{"compound": "perovskite SrTiO3 with 4 Ba for Sr in 8 formula units", "system": "one quasi-random cell, (111) film at 0% biaxial strain, space group Cc, pseudocubic axes a ≤ b ≤ c", "method": "PBEsol on r2SCAN+rVV10 geometries", "remark": "not checked against measurements; for one orientation of the dopants", "mean Born effective charge Z*aa of Ti [e]": 6.73, "average Born dynamical charge of Ti along b [e]": 6.65, "average dynamical effective charge of titanium in the c direction [e]": 6.65, "mean Born effective charge Z*aa of O [e]": -3.13, "average Born dynamical charge of O along b [e]": -3.11, "average dynamical effective charge of oxygen in the c direction [e]": -3.11}
{"compound": "rutile TiO₂–ZrO₂ with (101) superlattice ordering", "system": "2/2 cation-layer period, stress-free, P21/c symmetry, axes of the parent rutile cell", "method": "PBEsol on r2SCAN+rVV10 geometries", "remark": "not checked against measurements", "mean Born effective charge Z*aa of Ti [e]": 5.61, "average Born dynamical charge of Ti along b [e]": 6.22, "average dynamical effective charge of titanium in the c direction [e]": 6.35, "mean Born effective charge Z*aa of Zr [e]": 5.63, "average Born dynamical charge of Zr along b [e]": 5.57, "average dynamical effective charge of zirconium in the c direction [e]": 7.26}
{"compound": "perovskite SrTiO₃ with 2 Sr replaced by Ba and 2 Ti by Zr in a supercell of 8 formula units", "system": "1 SQS, stress = 0, SG Cc, pseudocubic a ≤ b ≤ c", "method": "PBEsol on r2SCAN+rVV10 geometries", "remark": "not checked against measurements", "mean Born effective charge Z*aa of Ti [e]": 6.39, "average Born dynamical charge of Ti along b [e]": 6.39, "average dynamical effective charge of titanium in the c direction [e]": 5.89, "mean Born effective charge Z*aa of Zr [e]": 6.60, "average Born dynamical charge of Zr along b [e]": 6.60, "average dynamical effective charge of zirconium in the c direction [e]": 6.08}
{"compound": "Ruddlesden-Popper Sr₅Ti₄O₁₃ with 2 La_Sr + 2 Sc_Ti in a supercell of 2 formula units", "system": "lowest-energy arrangement found, stress-free, in P-1, axes from the undistorted RP structure with a ≤ b", "method": "PBEsol on r2SCAN+rVV10 geometries", "remark": "not checked against measurements", "mean Born effective charge Z*aa of Ti [e]": 6.64, "average Born dynamical charge of Ti along b [e]": 6.60, "average dynamical effective charge of titanium in the c direction [e]": 5.90, "mean Born effective charge Z*aa of Sc [e]": 4.66, "average Born dynamical charge of Sc along b [e]": 4.65, "average dynamical effective charge of scandium in the c direction [e]": 4.50}